Crystal  Space group  Method  Remark  Total magnetic moment per atom [μB per atom]
As1 Na1 Te2  Cc, No. 9  r2SCANh  -  0.00
Cs1 F3 O1 V1  P4212, No. 90  r2SCAN+rVV10  -  0.00
S6 Ta2 Ti3  R-3m, No. 166  r2SCAN+D3  -  0.00
Li1 Lu1 Te2  P-3m1, No. 164  DFT-r2SCAN  -  0.00
Ag2MgCl4  Cmmm  DFT-r2SCAN  -  0.00
Sb1 Sc1 Te1  P4/nmm, No. 129  DFT-r2SCAN  -  0.00
As1 N1 V3  Cmcm, No. 63  DFT-r2SCAN  -  0.00
Ba4 Mn3 O12 Sn1  R-3m, No. 166  r2SCAN+U  -  0.00
Ga12 Pt1 Zr4  Im-3m, No. 229  DFT-r2SCAN  -  0.00
copper(II) tantalate (CuTa2O6)  Immm, No. 71  DFT-PBE  -  0.00
Sc5Ni4Cd  P4/mmm  DFT-r2SCAN  -  0.00
CdCo3S4  P-43m  DFT-r2SCAN  -  0.00
Ca6 Rh1  R-3, No. 148  r2SCAN+rVV10  -  0.00
Be15 Cu2 Ti2  R-3m, No. 166  DFT-r2SCAN  -  0.00
Ba1 Pd3 Si2  P6/mmm, No. 191  DFT-r2SCAN  -  0.00
Be1 Co2 Rb2 Se4  P42/nnm, No. 134  DFT-r2SCAN  -  0.00
Ga2 Rh1 Ru1 Y2  Pmn21, No. 31  DFT-PBE  -  0.00
BaCa2  P-3m1  r2SCAN+rVV10  the magnetic order is undecided  0.08
Br2 Lu2 O5 Sr3  I4/mmm, No. 139  DFT-PBE  -  0.00
Li2Ca6N9  P-3m1  DFT-PBE  -  0.00
Ge3 Mn2 Nb3 O1  P63/mcm, No. 193  DFT-r2SCAN  -  0.00
Mn2SnSeS3  Amm2  DFT-r2SCAN  -  0.00
La1 Sn1 Zn1  P63/mmc, No. 194  DFT-PBE  -  0.00
NASICON-type lithium iron(III) phosphate  -  r2SCAN+U  -  0.00
rucklidgeite (PbBi2Te4)  -  rev-vdW-DF2  -  0.00
calcium superoxide (Ca(O2)2)  C2, No. 5  DFT-r2SCAN  -  0.00
Au3 La2 Sn6  I4mm, No. 107  DFT-r2SCAN  -  0.00
Mg3Ti2O7  P-1  HSEsol  -  0.00
As7 K6 Sb7  P3, No. 143  DFT-PBE  -  0.00
Au1 Li1 S1  Fddd, No. 70  r2SCAN+rVV10  -  0.00
Mg2NbNi3As3  Imm2  DFT-r2SCAN  -  0.00
cesium pentafluoroaluminate (Cs2AlF5)  P4/mmm, No. 123  PBE0  -  0.00